Relaxed structures from a DFT study of Si substituting for Al at the coincidence interface of IrAl(110) with Ta-terminated WC-type TaN(0001)

They can include metastable forms and reference structures, such as a clean host or a free molecule. Learned potentials proposed many of the starting structures, and made any amorphous part.

A slab (Al53Ir54N48SiTa64), relaxed in r2SCAN with the first 50 atoms held:
220
Lattice="8.9807 4.2335 0 -8.9807 8.4671 0 0 0 34.85" pbc="T T F"
N -1.95 5.707 13.745
N 2.542 7.819 13.743
N -0.244 8.087 13.735
N -3.048 8.346 13.741
N 0.279 0.396 13.771
N 4.77 2.49 13.796
N 1.943 2.751 13.801
N -0.867 3.027 13.798
N 6.431 4.882 13.774
N 3.621 5.139 13.768
N 0.834 5.423 13.755
N -4.744 5.977 13.754
N 5.324 7.54 13.77
N -5.87 8.606 13.757
N 1.433 10.465 13.773
N -1.383 10.711 13.787
Ta 7.754 3.913 15.245
Ta 4.907 4.146 15.25
Ta 2.093 4.402 15.232
Ta -0.686 4.708 15.226
Ta -3.432 4.993 15.222
Ta 3.816 6.78 15.239
Ta 1.089 7.094 15.209
Ta -1.684 7.385 15.189
Ta -4.498 7.653 15.209
Ta -7.346 7.911 15.234
Ta 2.78 9.493 15.228
Ta -0.026 9.739 15.248
Ta 3.264 1.744 15.273
Ta 0.398 1.987 15.285
Ta 6.559 6.486 15.271
Ta -2.857 9.975 15.262
Ir -1.328 6.019 17.545
Ir 1.797 1.844 17.639
Al -2.725 3.888 17.629
Al 6.279 3.965 17.634
Ir 1.757 6.003 17.62
Ir -4.348 6.069 17.555
Al 3.213 8.14 17.605
Al -5.789 8.193 17.612
Al -2.82 8.19 17.594
Al 0.174 8.168 17.595
Ir -4.238 10.334 17.624
Ir -1.291 10.347 17.609
Ir 1.663 10.329 17.58
Al 0.239 12.428 17.623
Ir -1.173 1.817 17.67
Al 0.322 3.906 17.663
Al 3.326 3.947 17.651
Ir 4.801 6.023 17.682
Ta 3.279 1.807 6.508
Ta 0.472 2.071 6.509
Ta -2.334 2.334 6.508
Ta 7.769 3.925 6.509
Ta 4.963 4.188 6.509
Ta 2.157 4.451 6.507
Ta -0.649 4.716 6.503
Ta -3.456 4.981 6.501
Ta 3.841 6.833 6.504
Ta 1.035 7.098 6.5
Ta -1.772 7.364 6.499
Ta -4.579 7.629 6.502
Ta -7.386 7.894 6.506
Ta 2.719 9.481 6.501
Ta -0.088 9.746 6.502
Ta -2.895 10.011 6.505
N 0.283 0.398 7.984
N 4.774 2.515 7.983
N 1.967 2.778 7.984
N -0.839 3.041 7.983
N 6.457 4.895 7.985
N 3.651 5.159 7.982
N 0.846 5.423 7.978
N -1.96 5.689 7.975
N -4.766 5.955 7.975
N 5.336 7.54 7.979
N 2.531 7.806 7.976
N -0.275 8.072 7.974
N -3.082 8.338 7.975
N -5.89 8.602 7.98
N 1.408 10.454 7.977
N -1.399 10.719 7.98
Ta 3.28 1.801 9.415
Ta 0.472 2.064 9.417
Ta -2.334 2.328 9.415
Ta 7.771 3.918 9.415
Ta 4.963 4.18 9.416
Ta 2.157 4.444 9.412
Ta -0.649 4.709 9.408
Ta -3.453 4.975 9.405
Ta 3.842 6.826 9.409
Ta 1.038 7.092 9.403
Ta -1.768 7.358 9.401
Ta -4.575 7.624 9.405
Ta -7.383 7.888 9.411
Ta 2.722 9.475 9.405
Ta -0.084 9.741 9.407
Ta -2.892 10.005 9.411
N 0.283 0.394 10.876
N 4.774 2.51 10.875
N 1.964 2.772 10.877
N -0.843 3.036 10.875
N 6.455 4.889 10.878
N 3.649 5.152 10.873
N 0.844 5.419 10.866
N -1.959 5.687 10.86
N -4.762 5.955 10.86
N 5.335 7.536 10.869
N 2.534 7.805 10.861
N -0.269 8.073 10.856
N -3.077 8.337 10.859
N -5.888 8.599 10.867
N 1.413 10.454 10.864
N -1.396 10.717 10.87
Ta 3.279 1.799 12.335
Ta 0.464 2.061 12.339
Ta -2.342 2.325 12.334
Ta 7.767 3.916 12.336
Ta 4.955 4.175 12.336
Ta 2.148 4.439 12.328
Ta -0.653 4.707 12.32
Ta -3.453 4.978 12.316
Ta 3.838 6.826 12.321
Ta 1.041 7.096 12.308
Ta -1.759 7.364 12.303
Ta -4.567 7.629 12.313
Ta -7.38 7.891 12.328
Ta 2.728 9.482 12.316
Ta -0.077 9.747 12.321
Ta -2.888 10.007 12.328
Al -5.769 6.038 19.699
Al -2.776 6.036 19.679
Al 0.23 6.04 19.684
Al 3.243 6.046 19.731
Ir -1.275 8.159 19.735
Ir 1.72 8.159 19.737
Al -2.746 10.284 19.749
Al 0.23 10.279 19.723
Al 0.267 1.815 19.78
Al 3.255 1.818 19.77
Ir -1.244 3.923 19.772
Ir 1.763 3.918 19.799
Ir 4.756 3.925 19.82
Ir 7.739 3.937 19.814
Al 6.251 6.048 19.769
Ir -7.241 8.175 19.786
Ir -4.26 8.169 19.756
Ir 4.726 8.161 19.754
Ir -4.254 6.045 21.841
Ir -1.257 6.046 21.837
Ir -1.248 1.817 21.893
Ir 1.748 1.81 21.894
Al -2.753 3.933 21.867
Al 0.25 3.933 21.88
Al 3.247 3.929 21.9
Al 6.239 3.927 21.903
Ir 1.738 6.047 21.853
Ir 4.735 6.051 21.878
Al -5.746 8.157 21.878
Al -2.754 8.154 21.864
Al 0.239 8.156 21.854
Al 3.228 8.162 21.857
Ir -4.241 10.27 21.887
Ir -1.251 10.268 21.871
Ir 1.736 10.274 21.853
Al 0.247 12.393 21.897
Al 0.247 1.812 24.017
Al 3.241 1.807 24.017
Ir -1.249 3.934 23.965
Ir 1.743 3.93 23.98
Ir 4.738 3.926 23.989
Ir 7.73 3.924 23.989
Al -5.748 6.042 23.986
Al -2.751 6.044 23.975
Al 0.246 6.045 23.983
Al 3.235 6.047 23.998
Al 6.231 6.046 24.008
Ir -7.239 8.156 23.981
Ir -4.25 8.153 23.966
Ir -1.25 8.155 23.957
Ir 1.738 8.161 23.961
Ir 4.728 8.166 23.958
Al -2.747 10.273 24.008
Al 0.244 10.273 23.999
Ir -4.236 6.043 26.041
Ir -1.263 6.043 26.039
Ir 1.739 6.047 26.045
Ir 1.742 10.274 26.047
Ir -1.252 1.818 26.063
Ir 1.742 1.809 26.063
Al -2.753 3.916 26.1
Ir 4.731 6.051 26.057
Al -2.747 8.17 26.102
Al 0.241 8.156 26.145
Al 3.239 8.163 26.144
Ir -4.245 10.267 26.065
Ir -1.249 10.268 26.059
Al 0.24 3.931 26.158
Al 3.237 3.927 26.154
Al 6.232 3.926 26.163
Al -5.738 8.155 26.16
Al 0.246 12.393 26.155
Ir 1.742 3.927 28.137
Ir 4.73 3.925 28.137
Ir 7.733 3.927 28.137
Ir -4.206 3.991 28.116
Ir -1.31 3.993 28.12
Ir -4.189 8.092 28.122
Ir -1.293 8.093 28.117
Ir -7.241 8.158 28.138
Ir 1.741 8.16 28.129
Si -2.75 6.042 28.247
Al -5.771 6.046 28.349
Al 0.273 6.039 28.346
Al 3.259 6.059 28.35
Al 0.227 1.83 28.352
Al 3.256 1.789 28.353
Al 6.227 6.05 28.359
Al -2.745 10.269 28.362
Al 0.222 10.26 28.353

A slab (Al53Ir54N48SiTa64), relaxed in r2SCAN with the first 50 atoms held:
220
Lattice="8.9807 4.2335 0 -8.9807 8.4671 0 0 0 34.85" pbc="T T F"
N -1.95 5.707 13.745
N 2.542 7.819 13.743
N -0.244 8.087 13.735
N -3.048 8.346 13.741
N 0.279 0.396 13.771
N 4.77 2.49 13.796
N 1.943 2.751 13.801
N -0.867 3.027 13.798
N 6.431 4.882 13.774
N 3.621 5.139 13.768
N 0.834 5.423 13.755
N -4.744 5.977 13.754
N 5.324 7.54 13.77
N -5.87 8.606 13.757
N 1.433 10.465 13.773
N -1.383 10.711 13.787
Ta 7.754 3.913 15.245
Ta 4.907 4.146 15.25
Ta 2.093 4.402 15.232
Ta -0.686 4.708 15.226
Ta -3.432 4.993 15.222
Ta 3.816 6.78 15.239
Ta 1.089 7.094 15.209
Ta -1.684 7.385 15.189
Ta -4.498 7.653 15.209
Ta -7.346 7.911 15.234
Ta 2.78 9.493 15.228
Ta -0.026 9.739 15.248
Ta 3.264 1.744 15.273
Ta 0.398 1.987 15.285
Ta 6.559 6.486 15.271
Ta -2.857 9.975 15.262
Ir -1.328 6.019 17.545
Ir 1.797 1.844 17.639
Al -2.725 3.888 17.629
Al 6.279 3.965 17.634
Ir 1.757 6.003 17.62
Ir -4.348 6.069 17.555
Al 3.213 8.14 17.605
Al -5.789 8.193 17.612
Al -2.82 8.19 17.594
Al 0.174 8.168 17.595
Ir -4.238 10.334 17.624
Ir -1.291 10.347 17.609
Ir 1.663 10.329 17.58
Al 0.239 12.428 17.623
Ir -1.173 1.817 17.67
Al 0.322 3.906 17.663
Al 3.326 3.947 17.651
Ir 4.801 6.023 17.682
Ta 3.279 1.807 6.509
Ta 0.473 2.071 6.511
Ta -2.334 2.334 6.509
Ta 7.769 3.925 6.51
Ta 4.963 4.188 6.51
Ta 2.157 4.451 6.508
Ta -0.649 4.716 6.505
Ta -3.456 4.981 6.502
Ta 3.841 6.833 6.505
Ta 1.035 7.098 6.502
Ta -1.771 7.364 6.5
Ta -4.579 7.629 6.503
Ta -7.386 7.894 6.507
Ta 2.719 9.481 6.502
Ta -0.088 9.746 6.504
Ta -2.895 10.011 6.506
N 0.283 0.398 7.985
N 4.774 2.515 7.984
N 1.967 2.778 7.985
N -0.839 3.041 7.984
N 6.457 4.895 7.986
N 3.651 5.159 7.983
N 0.846 5.423 7.979
N -1.96 5.689 7.976
N -4.766 5.955 7.976
N 5.336 7.54 7.98
N 2.531 7.806 7.977
N -0.275 8.072 7.975
N -3.082 8.338 7.976
N -5.89 8.602 7.981
N 1.408 10.454 7.978
N -1.399 10.719 7.981
Ta 3.28 1.801 9.416
Ta 0.473 2.064 9.418
Ta -2.334 2.328 9.415
Ta 7.771 3.918 9.416
Ta 4.963 4.18 9.416
Ta 2.157 4.444 9.413
Ta -0.648 4.709 9.409
Ta -3.453 4.975 9.406
Ta 3.842 6.826 9.409
Ta 1.038 7.092 9.403
Ta -1.768 7.358 9.402
Ta -4.575 7.624 9.405
Ta -7.383 7.888 9.412
Ta 2.722 9.475 9.406
Ta -0.084 9.741 9.408
Ta -2.892 10.005 9.412
N 0.283 0.394 10.876
N 4.774 2.51 10.876
N 1.964 2.772 10.878
N -0.843 3.036 10.876
N 6.455 4.889 10.878
N 3.649 5.152 10.874
N 0.844 5.419 10.866
N -1.959 5.687 10.861
N -4.762 5.955 10.861
N 5.335 7.536 10.87
N 2.534 7.805 10.862
N -0.269 8.073 10.857
N -3.077 8.337 10.859
N -5.887 8.599 10.868
N 1.413 10.454 10.865
N -1.396 10.717 10.871
Ta 3.279 1.799 12.335
Ta 0.464 2.061 12.34
Ta -2.342 2.325 12.334
Ta 7.767 3.916 12.336
Ta 4.955 4.175 12.337
Ta 2.148 4.439 12.328
Ta -0.653 4.707 12.321
Ta -3.453 4.978 12.316
Ta 3.838 6.826 12.322
Ta 1.041 7.096 12.309
Ta -1.759 7.364 12.303
Ta -4.567 7.629 12.313
Ta -7.38 7.891 12.328
Ta 2.728 9.482 12.316
Ta -0.077 9.747 12.321
Ta -2.888 10.007 12.328
Al -5.767 6.038 19.698
Al -2.776 6.035 19.68
Al 0.229 6.04 19.684
Al 3.243 6.045 19.731
Ir -1.275 8.158 19.736
Ir 1.72 8.159 19.739
Al -2.747 10.283 19.747
Al 0.231 10.278 19.722
Al 0.266 1.814 19.778
Al 3.257 1.817 19.768
Ir -1.245 3.922 19.773
Ir 1.762 3.917 19.799
Ir 4.756 3.924 19.819
Ir 7.739 3.936 19.813
Al 6.25 6.048 19.766
Ir -7.24 8.174 19.786
Ir -4.26 8.168 19.757
Ir 4.725 8.161 19.756
Ir -4.254 6.044 21.845
Ir -1.259 6.044 21.841
Ir -1.25 1.813 21.89
Ir 1.75 1.806 21.891
Al -2.755 3.932 21.869
Al 0.247 3.934 21.879
Al 3.247 3.929 21.894
Al 6.243 3.925 21.904
Ir 1.738 6.046 21.854
Ir 4.737 6.049 21.877
Al -5.746 8.155 21.884
Al -2.755 8.153 21.863
Al 0.237 8.153 21.854
Al 3.232 8.16 21.859
Ir -4.24 10.268 21.886
Ir -1.253 10.27 21.868
Ir 1.738 10.275 21.853
Al 0.248 12.391 21.892
Al 0.248 1.829 23.986
Al 3.239 1.804 24.011
Ir -1.254 3.929 23.969
Ir 1.746 3.928 23.975
Ir 4.741 3.925 23.98
Ir 7.755 3.922 24.004
Al -5.747 6.041 23.991
Al -2.753 6.041 23.985
Al 0.241 6.044 23.986
Al 3.237 6.046 23.996
Al 6.234 6.045 24.008
Ir -7.262 8.154 23.998
Ir -4.249 8.153 23.968
Ir -1.257 8.156 23.961
Ir 1.739 8.16 23.959
Ir 4.732 8.163 23.964
Al -2.744 10.273 24.006
Al 0.244 10.252 23.971
Ir -1.225 1.778 26.04
Ir 1.719 1.776 26.041
Ir -4.25 6.039 26.041
Ir -1.255 6.042 26.037
Ir 1.74 6.044 26.039
Ir 4.736 6.045 26.047
Ir -1.228 10.303 26.037
Ir 1.713 10.304 26.032
Al -2.745 3.92 26.139
Al 0.245 3.924 26.142
Al 3.232 3.922 26.146
Al 6.204 3.927 26.142
Al -5.714 8.153 26.137
Al -2.743 8.159 26.14
Al 0.242 8.16 26.136
Al 3.23 8.165 26.136
Ir -4.245 10.272 26.052
Si 0.246 12.389 26.164
Ir -1.25 3.921 28.118
Ir 1.742 3.921 28.122
Ir 4.736 3.923 28.127
Ir 7.772 3.923 28.073
Ir -7.282 8.155 28.072
Ir -4.247 8.156 28.124
Ir -1.254 8.16 28.118
Ir 1.737 8.162 28.115
Ir 4.733 8.158 28.117
Al 3.225 1.799 28.345
Al -5.755 6.045 28.335
Al -2.745 6.039 28.343
Al 0.243 6.042 28.342
Al 3.231 6.044 28.346
Al 6.243 6.036 28.338
Al -2.734 10.28 28.345
Al 0.246 1.835 28.409
Al 0.243 10.246 28.408

A slab (Al53Ir54N48SiTa64), relaxed in r2SCAN with the first 50 atoms held:
220
Lattice="8.9807 4.2335 0 -8.9807 8.4671 0 0 0 34.85" pbc="T T F"
N -1.95 5.707 13.745
N 2.542 7.819 13.743
N -0.244 8.087 13.735
N -3.048 8.346 13.741
N 0.279 0.396 13.771
N 4.77 2.49 13.796
N 1.943 2.751 13.801
N -0.867 3.027 13.798
N 6.431 4.882 13.774
N 3.621 5.139 13.768
N 0.834 5.423 13.755
N -4.744 5.977 13.754
N 5.324 7.54 13.77
N -5.87 8.606 13.757
N 1.433 10.465 13.773
N -1.383 10.711 13.787
Ta 7.754 3.913 15.245
Ta 4.907 4.146 15.25
Ta 2.093 4.402 15.232
Ta -0.686 4.708 15.226
Ta -3.432 4.993 15.222
Ta 3.816 6.78 15.239
Ta 1.089 7.094 15.209
Ta -1.684 7.385 15.189
Ta -4.498 7.653 15.209
Ta -7.346 7.911 15.234
Ta 2.78 9.493 15.228
Ta -0.026 9.739 15.248
Ta 3.264 1.744 15.273
Ta 0.398 1.987 15.285
Ta 6.559 6.486 15.271
Ta -2.857 9.975 15.262
Ir -1.328 6.019 17.545
Ir 1.797 1.844 17.639
Al -2.725 3.888 17.629
Al 6.279 3.965 17.634
Ir 1.757 6.003 17.62
Ir -4.348 6.069 17.555
Al 3.213 8.14 17.605
Al -5.789 8.193 17.612
Al -2.82 8.19 17.594
Al 0.174 8.168 17.595
Ir -4.238 10.334 17.624
Ir -1.291 10.347 17.609
Ir 1.663 10.329 17.58
Al 0.239 12.428 17.623
Ir -1.173 1.817 17.67
Al 0.322 3.906 17.663
Al 3.326 3.947 17.651
Ir 4.801 6.023 17.682
Si -2.118 3.91 4.505
Ta 3.276 1.803 6.503
Ta 0.477 2.069 6.512
Ta -2.336 2.303 6.503
Ta 7.768 3.911 6.512
Ta 4.967 4.171 6.506
Ta 2.164 4.463 6.51
Ta -0.635 4.724 6.489
Ta -3.466 4.99 6.48
Ta 3.835 6.831 6.507
Ta 1.043 7.099 6.504
Ta -1.773 7.372 6.507
Ta -4.59 7.632 6.509
Ta -7.383 7.901 6.507
Ta 2.715 9.497 6.501
Ta -0.087 9.745 6.495
Ta -2.894 10.005 6.508
N 0.287 0.399 7.984
N 4.773 2.514 7.981
N 1.967 2.775 7.981
N -0.837 3.041 7.977
N 6.455 4.877 7.986
N 3.65 5.159 7.98
N 0.857 5.431 7.977
N -1.96 5.695 7.971
N -4.775 5.964 7.972
N 5.333 7.54 7.973
N 2.53 7.806 7.974
N -0.277 8.076 7.973
N -3.081 8.341 7.978
N -5.89 8.603 7.983
N 1.408 10.454 7.976
N -1.398 10.718 7.982
Ta 3.28 1.801 9.416
Ta 0.472 2.065 9.419
Ta -2.334 2.327 9.414
Ta 7.772 3.917 9.418
Ta 4.962 4.179 9.417
Ta 2.157 4.444 9.415
Ta -0.648 4.71 9.406
Ta -3.454 4.976 9.402
Ta 3.843 6.827 9.41
Ta 1.038 7.094 9.406
Ta -1.768 7.359 9.404
Ta -4.576 7.624 9.409
Ta -7.384 7.888 9.415
Ta 2.722 9.476 9.406
Ta -0.084 9.742 9.408
Ta -2.892 10.005 9.414
N 0.283 0.394 10.877
N 4.774 2.51 10.876
N 1.964 2.772 10.877
N -0.844 3.037 10.874
N 6.455 4.889 10.877
N 3.649 5.152 10.873
N 0.844 5.419 10.865
N -1.959 5.686 10.859
N -4.762 5.954 10.86
N 5.336 7.537 10.867
N 2.534 7.805 10.861
N -0.27 8.074 10.857
N -3.077 8.338 10.861
N -5.888 8.6 10.868
N 1.412 10.454 10.865
N -1.396 10.717 10.871
Ta 3.278 1.799 12.336
Ta 0.464 2.062 12.34
Ta -2.342 2.326 12.333
Ta 7.767 3.917 12.337
Ta 4.955 4.175 12.337
Ta 2.148 4.439 12.329
Ta -0.653 4.707 12.32
Ta -3.453 4.978 12.315
Ta 3.839 6.826 12.322
Ta 1.041 7.096 12.309
Ta -1.759 7.364 12.304
Ta -4.567 7.629 12.315
Ta -7.38 7.892 12.329
Ta 2.728 9.482 12.317
Ta -0.077 9.747 12.322
Ta -2.888 10.007 12.329
Al -5.766 6.037 19.702
Al -2.776 6.035 19.684
Al 0.228 6.041 19.687
Al 3.24 6.046 19.733
Ir -1.274 8.159 19.736
Ir 1.72 8.159 19.739
Al -2.746 10.283 19.748
Al 0.234 10.278 19.726
Al 0.267 1.815 19.779
Al 3.255 1.817 19.769
Ir -1.245 3.922 19.771
Ir 1.761 3.918 19.798
Ir 4.755 3.925 19.815
Ir 7.741 3.936 19.809
Al 6.251 6.048 19.767
Ir -7.239 8.174 19.784
Ir -4.259 8.169 19.756
Ir 4.725 8.16 19.755
Ir -4.252 6.044 21.846
Ir -1.258 6.045 21.842
Ir -1.247 1.814 21.885
Ir 1.748 1.809 21.888
Al -2.752 3.934 21.868
Al 0.246 3.935 21.881
Al 3.245 3.93 21.893
Al 6.239 3.927 21.895
Ir 1.733 6.047 21.855
Ir 4.735 6.049 21.872
Al -5.742 8.154 21.879
Al -2.754 8.152 21.865
Al 0.237 8.155 21.858
Al 3.23 8.162 21.86
Ir -4.241 10.271 21.88
Ir -1.251 10.27 21.865
Ir 1.741 10.273 21.856
Al 0.25 12.391 21.891
Al 0.249 1.811 24.009
Al 3.239 1.807 24.009
Ir -1.253 3.927 23.961
Ir 1.741 3.932 23.971
Ir 4.739 3.926 23.976
Ir 7.73 3.923 23.976
Al -5.727 6.039 24.017
Al -2.751 6.043 24.002
Al 0.225 6.046 24.014
Al 3.235 6.047 23.99
Al 6.232 6.047 24.001
Ir -7.237 8.152 23.972
Ir -4.246 8.158 23.963
Ir -1.256 8.159 23.955
Ir 1.739 8.16 23.957
Ir 4.735 8.16 23.956
Al -2.748 10.27 24.001
Al 0.245 10.271 23.992
Ir -1.254 1.812 26.039
Ir 1.756 6.046 26.046
Ir 4.74 6.044 26.036
Ir -4.242 10.271 26.041
Ir -1.257 10.273 26.037
Ir 1.725 10.272 26.048
Ir 1.742 1.808 26.056
Al 0.252 3.93 26.146
Al 3.244 3.924 26.13
Al 6.232 3.925 26.143
Al -2.749 3.961 26.133
Ir -4.247 6.042 26.065
Ir -1.252 6.041 26.063
Al -2.75 8.122 26.135
Al -5.75 8.154 26.148
Al 0.245 8.153 26.134
Al 3.236 8.164 26.134
Al 0.24 12.393 26.132
Ir -1.256 3.868 28.094
Ir 1.78 3.932 28.125
Ir 4.723 3.923 28.119
Ir 7.741 3.926 28.12
Ir 4.744 8.1 28.091
Ir -7.279 8.151 28.128
Ir -4.242 8.213 28.097
Ir -1.261 8.215 28.092
Ir 1.742 8.158 28.128
Al 0.24 1.835 28.34
Al 3.244 1.78 28.34
Al -5.73 6.044 28.272
Al 0.232 6.038 28.27
Al 6.23 6.002 28.33
Al 3.26 6.063 28.34
Al -2.747 10.313 28.332
Al 0.222 10.252 28.343

A slab (Al53Ir54N48SiTa64), relaxed in r2SCAN with the first 50 atoms held:
220
Lattice="8.9807 4.2335 0 -8.9807 8.4671 0 0 0 34.85" pbc="T T F"
N -1.95 5.707 13.745
N 2.542 7.819 13.743
N -0.244 8.087 13.735
N -3.048 8.346 13.741
N 0.279 0.396 13.771
N 4.77 2.49 13.796
N 1.943 2.751 13.801
N -0.867 3.027 13.798
N 6.431 4.882 13.774
N 3.621 5.139 13.768
N 0.834 5.423 13.755
N -4.744 5.977 13.754
N 5.324 7.54 13.77
N -5.87 8.606 13.757
N 1.433 10.465 13.773
N -1.383 10.711 13.787
Ta 7.754 3.913 15.245
Ta 4.907 4.146 15.25
Ta 2.093 4.402 15.232
Ta -0.686 4.708 15.226
Ta -3.432 4.993 15.222
Ta 3.816 6.78 15.239
Ta 1.089 7.094 15.209
Ta -1.684 7.385 15.189
Ta -4.498 7.653 15.209
Ta -7.346 7.911 15.234
Ta 2.78 9.493 15.228
Ta -0.026 9.739 15.248
Ta 3.264 1.744 15.273
Ta 0.398 1.987 15.285
Ta 6.559 6.486 15.271
Ta -2.857 9.975 15.262
Ir -1.328 6.019 17.545
Ir 1.797 1.844 17.639
Al -2.725 3.888 17.629
Al 6.279 3.965 17.634
Ir 1.757 6.003 17.62
Ir -4.348 6.069 17.555
Al 3.213 8.14 17.605
Al -5.789 8.193 17.612
Al -2.82 8.19 17.594
Al 0.174 8.168 17.595
Ir -4.238 10.334 17.624
Ir -1.291 10.347 17.609
Ir 1.663 10.329 17.58
Al 0.239 12.428 17.623
Ir -1.173 1.817 17.67
Al 0.322 3.906 17.663
Al 3.326 3.947 17.651
Ir 4.801 6.023 17.682
Si -1.419 10.783 4.549
Ta 3.251 1.786 6.516
Ta 0.469 2.092 6.513
Ta -2.328 2.362 6.517
Ta 7.768 3.958 6.503
Ta 4.983 4.171 6.494
Ta 2.175 4.446 6.505
Ta -0.645 4.742 6.505
Ta -3.451 4.993 6.498
Ta 3.857 6.814 6.51
Ta 1.059 7.087 6.507
Ta -1.768 7.385 6.487
Ta -4.607 7.619 6.506
Ta -7.414 7.877 6.495
Ta 2.731 9.457 6.506
Ta -0.071 9.729 6.48
Ta -2.927 9.995 6.487
N 0.287 0.408 7.994
N 4.763 2.515 7.988
N 1.964 2.779 7.99
N -0.838 3.054 7.988
N 6.452 4.906 7.996
N 3.66 5.152 7.976
N 0.853 5.424 7.98
N -1.958 5.701 7.969
N -4.768 5.952 7.979
N 5.341 7.545 7.984
N 2.539 7.799 7.981
N -0.272 8.061 7.978
N -3.092 8.327 7.979
N -5.904 8.594 7.977
N 1.415 10.453 7.983
N -1.401 10.717 7.956
Ta 3.279 1.8 9.418
Ta 0.472 2.067 9.421
Ta -2.333 2.33 9.419
Ta 7.77 3.919 9.412
Ta 4.963 4.18 9.414
Ta 2.159 4.444 9.413
Ta -0.647 4.714 9.409
Ta -3.452 4.978 9.406
Ta 3.845 6.825 9.412
Ta 1.039 7.091 9.407
Ta -1.769 7.36 9.399
Ta -4.577 7.622 9.407
Ta -7.385 7.887 9.411
Ta 2.722 9.473 9.409
Ta -0.085 9.74 9.399
Ta -2.894 10.005 9.403
N 0.282 0.394 10.877
N 4.774 2.509 10.875
N 1.964 2.773 10.879
N -0.843 3.039 10.879
N 6.455 4.889 10.879
N 3.65 5.152 10.875
N 0.845 5.419 10.867
N -1.959 5.689 10.861
N -4.762 5.954 10.862
N 5.335 7.538 10.871
N 2.535 7.804 10.864
N -0.269 8.073 10.856
N -3.078 8.338 10.858
N -5.89 8.598 10.869
N 1.411 10.453 10.864
N -1.397 10.716 10.866
Ta 3.278 1.799 12.335
Ta 0.464 2.062 12.34
Ta -2.342 2.326 12.335
Ta 7.766 3.916 12.334
Ta 4.955 4.175 12.336
Ta 2.149 4.439 12.329
Ta -0.653 4.707 12.322
Ta -3.453 4.978 12.317
Ta 3.839 6.826 12.322
Ta 1.041 7.096 12.309
Ta -1.76 7.365 12.302
Ta -4.567 7.629 12.313
Ta -7.381 7.891 12.328
Ta 2.727 9.482 12.317
Ta -0.077 9.747 12.318
Ta -2.888 10.007 12.325
Al -5.766 6.037 19.702
Al -2.775 6.035 19.683
Al 0.228 6.041 19.686
Al 3.24 6.046 19.732
Ir -1.274 8.159 19.736
Ir 1.721 8.159 19.739
Al -2.745 10.283 19.748
Al 0.234 10.278 19.725
Al 0.267 1.815 19.778
Al 3.256 1.818 19.769
Ir -1.245 3.922 19.771
Ir 1.761 3.918 19.798
Ir 4.755 3.925 19.815
Ir 7.741 3.936 19.809
Al 6.251 6.048 19.767
Ir -7.239 8.174 19.784
Ir -4.259 8.169 19.756
Ir 4.725 8.16 19.755
Ir -4.252 6.044 21.845
Ir -1.258 6.046 21.841
Ir -1.246 1.815 21.885
Ir 1.749 1.81 21.888
Al -2.751 3.934 21.868
Al 0.246 3.935 21.88
Al 3.245 3.93 21.893
Al 6.24 3.927 21.895
Ir 1.733 6.047 21.855
Ir 4.735 6.049 21.872
Al -5.741 8.155 21.879
Al -2.754 8.152 21.864
Al 0.238 8.155 21.857
Al 3.23 8.162 21.86
Ir -4.24 10.271 21.88
Ir -1.25 10.27 21.864
Ir 1.741 10.273 21.855
Al 0.25 12.391 21.89
Al 0.25 1.81 24.008
Al 3.24 1.807 24.008
Ir -1.253 3.927 23.961
Ir 1.741 3.932 23.97
Ir 4.74 3.926 23.975
Ir 7.73 3.924 23.975
Al -5.726 6.039 24.017
Al -2.75 6.043 24.001
Al 0.225 6.046 24.014
Al 3.235 6.047 23.99
Al 6.233 6.048 24
Ir -7.236 8.153 23.971
Ir -4.245 8.158 23.962
Ir -1.255 8.16 23.954
Ir 1.739 8.16 23.957
Ir 4.735 8.16 23.955
Al -2.747 10.27 24
Al 0.246 10.271 23.992
Ir -1.254 1.812 26.038
Ir 1.757 6.046 26.046
Ir 4.74 6.044 26.035
Ir -4.241 10.272 26.04
Ir -1.257 10.274 26.037
Ir 1.726 10.272 26.048
Ir 1.743 1.808 26.056
Al 0.253 3.93 26.146
Al 3.245 3.925 26.129
Al 6.233 3.925 26.143
Al -2.749 3.962 26.132
Ir -4.247 6.043 26.065
Ir -1.252 6.041 26.063
Al -2.749 8.123 26.134
Al -5.75 8.154 26.148
Al 0.246 8.153 26.135
Al 3.237 8.164 26.134
Al 0.24 12.393 26.131
Ir -1.257 3.869 28.094
Ir 1.783 3.932 28.125
Ir 4.722 3.923 28.118
Ir 7.743 3.926 28.119
Ir 4.745 8.099 28.09
Ir -7.28 8.15 28.128
Ir -4.241 8.211 28.097
Ir -1.26 8.215 28.091
Ir 1.743 8.158 28.128
Al 0.241 1.836 28.339
Al 3.244 1.779 28.34
Al -5.728 6.044 28.273
Al 0.232 6.038 28.271
Al 6.231 6.002 28.329
Al 3.261 6.064 28.341
Al -2.747 10.313 28.331
Al 0.223 10.252 28.343
